DFT results

When orthorhombic C6H5AgN2O2S (P212121) is calculated with r2SCAN+rVV10 shifted to the HSE06 gap, the direct-transition absorption onset at α = 1 × 10⁴ cm⁻¹ is 3.41 eV, the calculated optical absorption onset relative to Eg is 0.01 eV, the direct-transition absorption onset at α = 10 × 10⁴ cm⁻¹ is 3.99 eV, the absorption coefficient at 589 nm from direct transitions is 0.00 per μm and the theoretical maximum power conversion efficiency of a 0.5 μm thick solar cell from direct absorption is 1.6 %.
When orthorhombic RbCuS (Pnma) is calculated with r2SCAN+rVV10 shifted to the HSE06 gap, the direct-transition absorption onset at α = 1 × 10⁴ cm⁻¹ is 2.95 eV, the calculated optical absorption onset relative to Eg is 0.00 eV, the direct-transition absorption onset at α = 10 × 10⁴ cm⁻¹ is 3.17 eV, the absorption coefficient at 589 nm from direct transitions is 0.00 per μm and the theoretical maximum power conversion efficiency of a 0.5 μm thick solar cell from direct absorption is 5.2 %.
We ran r2SCAN shifted to the HSE06 gap on orthorhombic CaZnGeO4 (Cmcm) and found that its direct-transition absorption onset at α = 1 × 10⁴ cm⁻¹ is 4.55 eV, its calculated optical absorption onset relative to Eg is 0.32 eV, its direct-transition absorption onset at α = 10 × 10⁴ cm⁻¹ is 5.44 eV, its absorption coefficient at 589 nm from direct transitions is 0.00 per μm and its theoretical maximum power conversion efficiency of a 0.5 μm thick solar cell from direct absorption is 0.0 %.
When rhombohedral PaIO6 (R-3) is calculated with r2SCAN shifted to the HSE06 gap, the direct-transition absorption onset at α = 1 × 10⁴ cm⁻¹ is 4.33 eV, the calculated optical absorption onset relative to Eg is 0.23 eV, the direct-transition absorption onset at α = 10 × 10⁴ cm⁻¹ is 5.16 eV, the absorption coefficient at 589 nm from direct transitions is 0.00 per μm and the theoretical maximum power conversion efficiency of a 0.5 μm thick solar cell from direct absorption is 0.0 %.
We ran r2SCAN+rVV10 shifted to the HSE06 gap on triclinic C4H12N6O3 (P-1) and found that its direct-transition absorption onset at α = 1 × 10⁴ cm⁻¹ is 4.93 eV, its calculated optical absorption onset relative to Eg is 0.09 eV, its direct-transition absorption onset at α = 10 × 10⁴ cm⁻¹ is 5.75 eV, its absorption coefficient at 589 nm from direct transitions is 0.00 per μm and its theoretical maximum power conversion efficiency of a 0.5 μm thick solar cell from direct absorption is 0.0 %.
When orthorhombic Na3Ca2SbO6 (Fddd) is calculated with r2SCAN shifted to the HSE06 gap, the direct-transition absorption onset at α = 1 × 10⁴ cm⁻¹ is 4.88 eV, the calculated optical absorption onset relative to Eg is 0.32 eV, the direct-transition absorption onset at α = 10 × 10⁴ cm⁻¹ is 5.42 eV, the absorption coefficient at 589 nm from direct transitions is 0.00 per μm and the theoretical maximum power conversion efficiency of a 0.5 μm thick solar cell from direct absorption is 0.0 %.
When monoclinic C11H12N2O (P21) is calculated with r2SCAN+rVV10 shifted to the HSE06 gap, the direct-transition absorption onset at α = 1 × 10⁴ cm⁻¹ is 4.51 eV, the calculated optical absorption onset relative to Eg is 0.02 eV, the direct-transition absorption onset at α = 10 × 10⁴ cm⁻¹ is 4.67 eV, the absorption coefficient at 589 nm from direct transitions is 0.00 per μm and the theoretical maximum power conversion efficiency of a 0.5 μm thick solar cell from direct absorption is 0.0 %.
When orthorhombic LiFeGeO4 (Imma) is calculated with r2SCAN+U shifted to the HSE06 gap, the direct-transition absorption onset at α = 1 × 10⁴ cm⁻¹ is 3.46 eV, the calculated optical absorption onset relative to Eg is 0.53 eV, the direct-transition absorption onset at α = 10 × 10⁴ cm⁻¹ is 4.56 eV, the absorption coefficient at 589 nm from direct transitions is 0.00 per μm and the theoretical maximum power conversion efficiency of a 0.5 μm thick solar cell from direct absorption is 1.4 %.
When monoclinic Sr2GeS8O28 (P21/c) is calculated with r2SCAN shifted to the HSE06 gap, the direct-transition absorption onset at α = 1 × 10⁴ cm⁻¹ is 6.55 eV, the calculated optical absorption onset relative to Eg is 0.81 eV, the direct-transition absorption onset at α = 10 × 10⁴ cm⁻¹ is 7.97 eV, the absorption coefficient at 589 nm from direct transitions is 0.00 per μm and the theoretical maximum power conversion efficiency of a 0.5 μm thick solar cell from direct absorption is 0.0 %.
We ran r2SCAN+rVV10 shifted to the HSE06 gap on monoclinic CsKZrS3 (C2/c) and found that its direct-transition absorption onset at α = 1 × 10⁴ cm⁻¹ is 3.12 eV, its calculated optical absorption onset relative to Eg is 0.12 eV, its direct-transition absorption onset at α = 10 × 10⁴ cm⁻¹ is 3.44 eV, its absorption coefficient at 589 nm from direct transitions is 0.00 per μm and its theoretical maximum power conversion efficiency of a 0.5 μm thick solar cell from direct absorption is 3.1 %.
We ran r2SCAN+U shifted to the HSE06 gap on rhombohedral CoGaO3 (R-3) and found that its direct-transition absorption onset at α = 1 × 10⁴ cm⁻¹ is 4.24 eV, its calculated optical absorption onset relative to Eg is 0.12 eV, its direct-transition absorption onset at α = 10 × 10⁴ cm⁻¹ is 4.43 eV, its absorption coefficient at 589 nm from direct transitions is 0.00 per μm and its theoretical maximum power conversion efficiency of a 0.5 μm thick solar cell from direct absorption is 0.0 %.
When monoclinic MgGa2GeO6 (C2/c) is calculated with r2SCAN shifted to the HSE06 gap, the direct-transition absorption onset at α = 1 × 10⁴ cm⁻¹ is 4.19 eV, the calculated optical absorption onset relative to Eg is 0.11 eV, the direct-transition absorption onset at α = 10 × 10⁴ cm⁻¹ is 5.49 eV, the absorption coefficient at 589 nm from direct transitions is 0.00 per μm and the theoretical maximum power conversion efficiency of a 0.5 μm thick solar cell from direct absorption is 0.0 %.
When rhombohedral Fe3B7O13I (R3c) is calculated with r2SCAN+U shifted to the HSE06 gap, the direct-transition absorption onset at α = 1 × 10⁴ cm⁻¹ is 4.12 eV, the calculated optical absorption onset relative to Eg is 0.06 eV, the direct-transition absorption onset at α = 10 × 10⁴ cm⁻¹ is 5.03 eV, the absorption coefficient at 589 nm from direct transitions is 0.00 per μm and the theoretical maximum power conversion efficiency of a 0.5 μm thick solar cell from direct absorption is 0.0 %.
When 12H-Na2Ba6Ru2V2O17 is calculated with r2SCAN shifted to the HSE06 gap, the direct-transition absorption onset at α = 1 × 10⁴ cm⁻¹ is 2.94 eV, the calculated optical absorption onset relative to Eg is 0.04 eV, the direct-transition absorption onset at α = 10 × 10⁴ cm⁻¹ is 3.06 eV, the absorption coefficient at 589 nm from direct transitions is 0.00 per μm and the theoretical maximum power conversion efficiency of a 0.5 μm thick solar cell from direct absorption is 4.3 %.
When KBa4(BO3)3 (Ama2) is calculated with r2SCAN shifted to the HSE06 gap, the direct-transition absorption onset at α = 1 × 10⁴ cm⁻¹ is 6.21 eV, the calculated optical absorption onset relative to Eg is 0.73 eV, the direct-transition absorption onset at α = 10 × 10⁴ cm⁻¹ is 6.95 eV, the absorption coefficient at 589 nm from direct transitions is 0.00 per μm and the theoretical maximum power conversion efficiency of a 0.5 μm thick solar cell from direct absorption is 0.0 %.
We ran r2SCAN shifted to the HSE06 gap on triclinic Sr4Nb2O9 (P1) and found that its direct-transition absorption onset at α = 1 × 10⁴ cm⁻¹ is 3.99 eV, its calculated optical absorption onset relative to Eg is 0.68 eV, its direct-transition absorption onset at α = 10 × 10⁴ cm⁻¹ is 4.99 eV, its absorption coefficient at 589 nm from direct transitions is 0.00 per μm and its theoretical maximum power conversion efficiency of a 0.5 μm thick solar cell from direct absorption is 0.5 %.
When monoclinic ZrOSCl6 (P21/c) is calculated with r2SCAN+rVV10 shifted to the HSE06 gap, the direct-transition absorption onset at α = 1 × 10⁴ cm⁻¹ is 4.57 eV, the calculated optical absorption onset relative to Eg is 0.12 eV, the direct-transition absorption onset at α = 10 × 10⁴ cm⁻¹ is 4.86 eV, the absorption coefficient at 589 nm from direct transitions is 0.00 per μm and the theoretical maximum power conversion efficiency of a 0.5 μm thick solar cell from direct absorption is 0.0 %.
When tetragonal LiCmMo2O8 (I-4) is calculated with r2SCAN shifted to the HSE06 gap, the direct-transition absorption onset at α = 1 × 10⁴ cm⁻¹ is 4.76 eV, the calculated optical absorption onset relative to Eg is 0.24 eV, the direct-transition absorption onset at α = 10 × 10⁴ cm⁻¹ is 4.96 eV, the absorption coefficient at 589 nm from direct transitions is 0.00 per μm and the theoretical maximum power conversion efficiency of a 0.5 μm thick solar cell from direct absorption is 0.0 %.
We ran r2SCAN+U+rVV10 shifted to the HSE06 gap on C2H7FeO8P (P21/c) and found that its direct-transition absorption onset at α = 1 × 10⁴ cm⁻¹ is 5.66 eV, its calculated optical absorption onset relative to Eg is 1.59 eV, its direct-transition absorption onset at α = 10 × 10⁴ cm⁻¹ is 6.68 eV, its absorption coefficient at 589 nm from direct transitions is 0.00 per μm and its theoretical maximum power conversion efficiency of a 0.5 μm thick solar cell from direct absorption is 0.0 %.
When triclinic C16H8F8I4S2 (P-1) is calculated with r2SCAN+rVV10 shifted to the HSE06 gap, the direct-transition absorption onset at α = 1 × 10⁴ cm⁻¹ is 4.23 eV, the calculated optical absorption onset relative to Eg is 0.10 eV, the direct-transition absorption onset at α = 10 × 10⁴ cm⁻¹ is 4.39 eV, the absorption coefficient at 589 nm from direct transitions is 0.00 per μm and the theoretical maximum power conversion efficiency of a 0.5 μm thick solar cell from direct absorption is 0.0 %.
When monoclinic SrCr2(SeO3)4 (P2/m) is calculated with r2SCAN+U shifted to the HSE06 gap, the direct-transition absorption onset at α = 1 × 10⁴ cm⁻¹ is 4.77 eV, the calculated optical absorption onset relative to Eg is 0.07 eV, the direct-transition absorption onset at α = 10 × 10⁴ cm⁻¹ is 5.70 eV, the absorption coefficient at 589 nm from direct transitions is 0.00 per μm and the theoretical maximum power conversion efficiency of a 0.5 μm thick solar cell from direct absorption is 0.0 %.
When rhombohedral CoSnO3 (R-3) is calculated with r2SCAN+U shifted to the HSE06 gap, the direct-transition absorption onset at α = 1 × 10⁴ cm⁻¹ is 3.69 eV, the calculated optical absorption onset relative to Eg is 0.93 eV, the direct-transition absorption onset at α = 10 × 10⁴ cm⁻¹ is 4.41 eV, the absorption coefficient at 589 nm from direct transitions is 0.00 per μm and the theoretical maximum power conversion efficiency of a 0.5 μm thick solar cell from direct absorption is 1.4 %.
We ran r2SCAN+U shifted to the HSE06 gap on monoclinic YCrO3 (C2/c) and found that its direct-transition absorption onset at α = 1 × 10⁴ cm⁻¹ is 4.67 eV, its calculated optical absorption onset relative to Eg is 0.46 eV, its direct-transition absorption onset at α = 10 × 10⁴ cm⁻¹ is 5.22 eV, its absorption coefficient at 589 nm from direct transitions is 0.00 per μm and its theoretical maximum power conversion efficiency of a 0.5 μm thick solar cell from direct absorption is 0.0 %.
We ran r2SCAN shifted to the HSE06 gap on La2LuRhO6 (P21/c) and found that its direct-transition absorption onset at α = 1 × 10⁴ cm⁻¹ is 3.93 eV, its calculated optical absorption onset relative to Eg is 0.24 eV, its direct-transition absorption onset at α = 10 × 10⁴ cm⁻¹ is 4.29 eV, its absorption coefficient at 589 nm from direct transitions is 0.00 per μm and its theoretical maximum power conversion efficiency of a 0.5 μm thick solar cell from direct absorption is 0.1 %.
When monoclinic CaCuTeO5 (C2/c) is calculated with r2SCAN shifted to the HSE06 gap, the direct-transition absorption onset at α = 1 × 10⁴ cm⁻¹ is 3.52 eV, the calculated optical absorption onset relative to Eg is 0.04 eV, the direct-transition absorption onset at α = 10 × 10⁴ cm⁻¹ is 3.69 eV, the absorption coefficient at 589 nm from direct transitions is 0.00 per μm and the theoretical maximum power conversion efficiency of a 0.5 μm thick solar cell from direct absorption is 1.1 %.
When monoclinic CaSiF6·2H2O (P21/c) is calculated with r2SCAN shifted to the HSE06 gap, the direct-transition absorption onset at α = 1 × 10⁴ cm⁻¹ is 9.08 eV, the calculated optical absorption onset relative to Eg is 0.13 eV, the direct-transition absorption onset at α = 10 × 10⁴ cm⁻¹ is 10.42 eV, the absorption coefficient at 589 nm from direct transitions is 0.00 per μm and the theoretical maximum power conversion efficiency of a 0.5 μm thick solar cell from direct absorption is 0.0 %.
When monoclinic Nd2B6O10(OH)4·H2O (C2/c) is calculated with r2SCAN+rVV10 shifted to the HSE06 gap (remark: 4f levels left out), the direct-transition absorption onset at α = 1 × 10⁴ cm⁻¹ is 7.48 eV, the calculated optical absorption onset relative to Eg is 0.16 eV, the direct-transition absorption onset at α = 10 × 10⁴ cm⁻¹ is 8.09 eV, the absorption coefficient at 589 nm from direct transitions is 0.00 per μm and the theoretical maximum power conversion efficiency of a 0.5 μm thick solar cell from direct absorption is 0.0 %.
When triclinic ZnFeP2O7 (P-1) is calculated with r2SCAN+U shifted to the HSE06 gap, the direct-transition absorption onset at α = 1 × 10⁴ cm⁻¹ is 5.53 eV, the calculated optical absorption onset relative to Eg is 1.42 eV, the direct-transition absorption onset at α = 10 × 10⁴ cm⁻¹ is 6.58 eV, the absorption coefficient at 589 nm from direct transitions is 0.00 per μm and the theoretical maximum power conversion efficiency of a 0.5 μm thick solar cell from direct absorption is 0.0 %.
We ran r2SCAN+U shifted to the HSE06 gap on triclinic MgMnP2O7 (P-1) and found that its direct-transition absorption onset at α = 1 × 10⁴ cm⁻¹ is 6.30 eV, its calculated optical absorption onset relative to Eg is 0.70 eV, its direct-transition absorption onset at α = 10 × 10⁴ cm⁻¹ is 7.97 eV, its absorption coefficient at 589 nm from direct transitions is 0.00 per μm and its theoretical maximum power conversion efficiency of a 0.5 μm thick solar cell from direct absorption is 0.0 %.
When monoclinic C4H14Cl2N2OV (C2/c) is calculated with r2SCAN+rVV10 shifted to the HSE06 gap, the direct-transition absorption onset at α = 1 × 10⁴ cm⁻¹ is 6.61 eV, the calculated optical absorption onset relative to Eg is 2.32 eV, the direct-transition absorption onset at α = 10 × 10⁴ cm⁻¹ is 6.86 eV, the absorption coefficient at 589 nm from direct transitions is 0.00 per μm and the theoretical maximum power conversion efficiency of a 0.5 μm thick solar cell from direct absorption is 0.0 %.
When CsPrS2 (P63/mmc) is calculated with r2SCAN+rVV10 shifted to the HSE06 gap (remark: 4f levels left out), the direct-transition absorption onset at α = 1 × 10⁴ cm⁻¹ is 3.47 eV, the calculated optical absorption onset relative to Eg is 0.39 eV, the direct-transition absorption onset at α = 10 × 10⁴ cm⁻¹ is 3.67 eV, the absorption coefficient at 589 nm from direct transitions is 0.00 per μm and the theoretical maximum power conversion efficiency of a 0.5 μm thick solar cell from direct absorption is 1.2 %.
When tetragonal Mg2CdZnO4 (I-42m) is calculated with r2SCAN shifted to the HSE06 gap, the direct-transition absorption onset at α = 1 × 10⁴ cm⁻¹ is 3.00 eV, the calculated optical absorption onset relative to Eg is 0.01 eV, the direct-transition absorption onset at α = 10 × 10⁴ cm⁻¹ is 3.77 eV, the absorption coefficient at 589 nm from direct transitions is 0.00 per μm and the theoretical maximum power conversion efficiency of a 0.5 μm thick solar cell from direct absorption is 4.5 %.